DFT results

| crystal | symmetry | method | main component V<sub>zz</sub> of the EFG tensor at Zr [×10²¹ V/m²] | quadrupole asymmetry parameter for zirconium | magnitude of C<sub>Q</sub>(Zr) [MHz] | highest NQR transition frequency for Zr [MHz] | main component V<sub>zz</sub> of the EFG tensor at Fe [×10²¹ V/m²] | quadrupole asymmetry parameter for iron |
|---|---|---|---|---|---|---|---|---|
| tetragonal CoFeZrP<sub>2</sub> | I-4m2 | r2SCAN | -4.13 | 0.00 | 17.6 | 5.27 | 1.82 | 0.00 |